- monoclinic HgZn3S2Se2 (space group Pm, monoclinic), uniaxially strained by +3% along [100], zero transverse strain: HSE06 minimum optical phonon frequency ω_min at the Γ point (imaginary modes negative) 36.73 1/cm
- orthorhombic CaN6 (space group Fddd, orthorhombic): r²SCAN minimum optical phonon frequency ω_min at the Γ point (imaginary modes negative) 64.07 1/cm, mean high-frequency relative permittivity 3.007, directionally averaged long-wavelength refractive index 1.734
- rhombohedral RbCd4P2As (space group R-3m, rhombohedral), (0001) biaxial strain, ε = +0.5%: r²SCAN minimum optical phonon frequency ω_min at the Γ point (imaginary modes negative) 36.58 1/cm
- HgMg4S5 (space group I-4m2): HSE06 minimum optical phonon frequency ω_min at the Γ point (imaginary modes negative) 37.86 1/cm
- Hf3ZrCN3 (space group Pm-3m), -0.8% biaxial strain in the (110) plane: r²SCAN minimum optical phonon frequency ω_min at the Γ point (imaginary modes negative) 152.0 1/cm
- tetragonal Bi3S3O2 (space group I4/mmm, tetragonal), uniaxially strained by +3% along [100], zero transverse strain: rVV10 minimum optical phonon frequency ω_min at the Γ point (imaginary modes negative) -59.74 1/cm
- orthorhombic HfTaB4 (space group Immm, orthorhombic): MACE-MPA-0 (machine-learned potential) minimum optical phonon frequency ω_min at the Γ point (imaginary modes negative) 123.9 1/cm
- monoclinic Ag3NbS2TeSe (space group Cm, monoclinic), (001) biaxial strain, ε = -1%: r²SCAN minimum optical phonon frequency ω_min at the Γ point (imaginary modes negative) 38.27 1/cm, mean high-frequency relative permittivity 5.524, directionally averaged long-wavelength refractive index 2.350
- tetragonal BaO2, uniaxially strained by -3% along [100]: PBEsol minimum optical phonon frequency ω_min at the Γ point (imaginary modes negative) 167.6 1/cm
- tetragonal V3Mo5 (space group P4/mmm, tetragonal), at a pressure of 16 GPa: HSE06 minimum optical phonon frequency ω_min at the Γ point (imaginary modes negative) 73.68 1/cm
- tetragonal Sr4PbS5 (space group I4/mmm, tetragonal): PBEsol minimum optical phonon frequency ω_min at the Γ point (imaginary modes negative) 39.11 1/cm, mean high-frequency relative permittivity 6.599, directionally averaged long-wavelength refractive index 2.569
- cubic PdCu4Sn (space group F-43m, cubic): HSE06 minimum optical phonon frequency ω_min at the Γ point (imaginary modes negative) 50.74 1/cm
- triclinic TiAgF6 (space group P-1, triclinic): vdW-DF minimum optical phonon frequency ω_min at the Γ point (imaginary modes negative) 90.16 1/cm
- triclinic Ti4Ta4CrMo (space group P-1, triclinic), -3.6% (001) biaxial strain, out-of-plane dimension fixed: PBEsol minimum optical phonon frequency ω_min at the Γ point (imaginary modes negative) 103.7 1/cm
- trigonal Ti3S5Te (space group P31m, trigonal): r²SCAN+rVV10 minimum optical phonon frequency ω_min at the Γ point (imaginary modes negative) 100.4 1/cm
- rhombohedral Zr2CO (space group R3m, rhombohedral): PET-OMAD-S (machine-learned potential) minimum optical phonon frequency ω_min at the Γ point (imaginary modes negative) 163.7 1/cm
- CsAlSi (space group P63/mmc): LDA minimum optical phonon frequency ω_min at the Γ point (imaginary modes negative) 38.85 1/cm
- monoclinic CsK2TlCl4 (space group P2/m, monoclinic), (001) biaxial strain, ε = +0.8%: PBEsol minimum optical phonon frequency ω_min at the Γ point (imaginary modes negative) 31.04 1/cm, mean high-frequency relative permittivity 2.831, directionally averaged long-wavelength refractive index 1.683
- monoclinic Ca5S4Se (space group C2/m, monoclinic): LDA minimum optical phonon frequency ω_min at the Γ point (imaginary modes negative) 107.7 1/cm
- WMo2S2Se4 (space group Cm), +2.4% uniaxial strain along [010]: rVV10 minimum optical phonon frequency ω_min at the Γ point (imaginary modes negative) 89.35 1/cm
- monoclinic In2CuGa3O6 (space group C2/m, monoclinic), (001) biaxial strain, ε = +3%: MACE-MPA-0 (machine-learned potential) minimum optical phonon frequency ω_min at the Γ point (imaginary modes negative) 36.67 1/cm
- tetragonal GaGe2Sb (space group I-42d, tetragonal), at a pressure of 4.5 GPa: PBEsol minimum optical phonon frequency ω_min at the Γ point (imaginary modes negative) 42.59 1/cm
- NdTeSe2O (space group P4/nmm): SevenNet-l3i5 (machine-learned potential) minimum optical phonon frequency ω_min at the Γ point (imaginary modes negative) 30.61 1/cm
- tetragonal YScIn2N4 (space group P4/mmm, tetragonal), +3.6% (001) biaxial strain, out-of-plane dimension fixed: PET-OMAD-S (machine-learned potential) minimum optical phonon frequency ω_min at the Γ point (imaginary modes negative) -180.7 1/cm